Computed values

## Cu$_3$Cr$_4$GdO$_{12}$ (space group Immm, orthorhombic)
PBE+U results
volume: 10.2 Å³ per atom

## MoTiNbN$_3$ (space group Amm2, orthorhombic), +1.6% (001) biaxial strain
PET-OMat-S (machine-learned potential) results
volume: 10.6 Å³ per atom